Simulation summary

Calculations on the reaction Hf(NMe2)4 → Hf(NMe2)3* + NMe2* (Hf(NMe2)4 = tetrakis(dimethylamido)hafnium) at a full inhibitor layer of hexafluoroacetylacetone (enol) (bound by Hhfac → C5HO2F6* + ½ H2; 2.7 per nm²) on bare (111) face of copper (surface cell area 1.48 nm², p = 10 Pa) with transition-state theory on r2SCAN+rVV10 (remark: not checked against measurements; from a constrained structure, not a true saddle; the inhibitors move aside, over an unknown barrier; with estimated vibrations) yield a log10 of the pre-exponential factor for the reaction from the adsorbed state in s⁻¹ at 250 °C of 9.9 and a log10(k/s⁻¹) from the adsorbed state at 250 °C of -7.9.

Calculations on the impurity-diffusion jump of one palladium atom into a neighboring niobium vacancy in Nb (Im-3m, cubic) (jump distance 2.86 Å, fractional displacement (0.5, 0.5, 0.5)) with PBEsol + a wind-force scattering model (remark: the same calculation in r2SCAN missed its lab check; its sign is often wrong in transition metals) yield an electromigration wind-force coefficient K, Z*_wind × ρ, with j parallel to the jump vector (negative = force in the direction of electron flow) of 39 μΩ-cm.

Calculations on Na_{Al} in corundum (Al2O3) (charge -2, atom: O with 3 Al at 1.77 to 1.87 Å and 1 Na at 2.04 Å, 2.0 Å from the defect) with r2SCAN ΔSCF (remark: such values missed their lab check) yield an O 1s XPS chemical shift relative to the defect-free host of -1.75 eV, an initial-state component of the oxygen 1s XPS chemical shift, referenced to the defect-free host of -1.97 eV and a screening contribution to the O 1s binding-energy shift with respect to the pristine crystal of 0.22 eV.

Calculations on dissociative electron capture by gaseous TaOF to give TaO⁻ and atomic fluorine with r2SCAN-D4//ωB97X-D3(BJ) (remark: not checked against measurements) yield a thermochemical threshold Eth(0 K) of 5.28 eV.

With B3LYP-D4/C-PCM, we obtain for the first intermediate in the aqueous cleavage of the B-O bond of B(OH)2-OH by H2O2 (keeping its O-O bond) (3 further explicit waters, etchant at 1 mol/L, associative path; at this point: adduct) a B(central)–O(leaving) bond length of 1.489 Å.

Calculations on W on Ga's site in GaAl7N8 (Cm) (an ordered alloy, with the pure elements as reservoirs) with rev-vdW-DF2 with HSE06 band edges (remark: not checked against measurements) yield an energy of defect formation with the Fermi level at the gap centre of 3.44 eV and a stable charge state q at midgap EF of 1 e.

With DFT (r2SCAN), we obtain for aluminum at the coincidence-lattice interface of copper (111) with the nitrogen-terminated (111) face of TiN (one solute per 0.66 nm² of interface, lattice-matched at 4:3 surface cells with a 30° twist, mismatch strain of -2.4% and -2.4% taken up by TiN) (remark: not checked against measurements; an idealized interface, with no sites tried inside the TiN; may not be fully relaxed) a ΔE_seg (free surface) for a solute moving from a bulk Cu substitutional site onto the TiN fracture surface, negative if bound of -1.39 eV.

With r2SCAN-D4//ωB97X-D3(BJ), we obtain for dissociative electron attachment to gas-phase TeF producing Te⁻ and F (remark: not checked against measurements) a thermochemical threshold Eth(0 K) of 1.59 eV.

Calculations on the reaction of Ga(CH3)3 with H2O2 to form Ga(CH3)2(OOH) and CH4 in the gas phase with transition-state theory with Eckart tunneling on ωB97M-V//ωB97X-D3(BJ) (remark: this method missed its lab check on rates) yield a log10 of the ratio of reaction rate to collision rate at 100 °C in the high-pressure limit of -9.3, a log10 of the ratio of reaction rate to collision rate at 200 °C in the high-pressure limit of -8.4, a log10 of the ratio of reaction rate to collision rate at 300 °C in the high-pressure limit of -7.7 and a log10 of the ratio of reaction rate to collision rate at 400 °C in the high-pressure limit of -7.2.

With harmonic transition-state theory on r2SCAN+rVV10//rev-vdW-DF2, we obtain for the decomposition of chemisorbed or physisorbed CH3Cl to surface-bound CH3 and Cl on Al/Ir-terminated IrAl(110) (remark: the same calculation in rev-vdW-DF2 missed its lab check on barriers) a log10 of the forward rate constant in s⁻¹ at 200 °C of 5.3, a log10 of the forward rate constant in s⁻¹ at 300 °C of 6.8, a log10 of the forward rate constant in s⁻¹ at 400 °C of 7.9, a log10 of the reverse reaction rate per site in s⁻¹ at unit coverages and 300 °C of -3.2 and a reactive sticking coefficient at 300 °C (log10) of -3.8.

Calculations on the reaction Ru(tmm)(CO)3 → Ru(tmm)(CO)2* + CO (Ru(tmm)(CO)3 = tricarbonyl(trimethylenemethane)ruthenium) at a full inhibitor layer of aniline (bound by aniline + OH* → C6H6N* + H2O; 3.8 per nm²) on non-crystalline RuO2 skin on Ru(0001) carrying 3.8 OH groups per nm² (native oxide of ruthenium, modelled) (surface cell area 1.57 nm², p = 10 Pa) with transition-state theory on optB88-vdW//r2SCAN+rVV10 (remark: not checked against measurements; from a constrained structure, not a true saddle; its electronic state is in doubt; one patch of a glass that a learned potential made; with estimated vibrations) yield a log10(k/s⁻¹) from the adsorbed state at 250 °C of -26.1.

With rev-vdW-DF2 on r2SCAN+rVV10 geometries, we obtain for the reaction Si-O + H2S → Si-SH + H-O of one molecule with one Si-O bond in organosilicate glass (SiCOH) with CH3/Si = 2/3 (Si27C18O45H54 model) (averaged over 3 representative bonds) (remark: barely checked against measurements; the glass is a bond-switching model; probably about 0.2 eV too low, to judge by coupled cluster on molecules) an ETS (vs. free gas + empty glass) of 1.84 eV and a transition-state energy above the molecule's lowest state beside the bond of 2.04 eV.